crystal & symmetry & case & theory & bond length d of the most stretched Cu–Cu pair at a tensile strain of 7.5% [Å] & bond length d of the most stretched Cu–Cu pair at a tensile strain of 8.1% [Å] & bond length d of the most stretched Cu–Cu pair at a tensile strain of 8.8% [Å] & bond length d of the most stretched Cu–Cu pair at a tensile strain of 10% [Å] \\
\hline
Cu & Fm$\bar{3}$m & periodically ordered alloy containing 1 Ga_Cu per 16 Cu lattice sites, neutral Cu15Ga cell of symmetry Im-3m, in tension along [110], other stresses relaxed & r2SCAN & 2.753 & 2.769 & 2.786 & 2.818 \\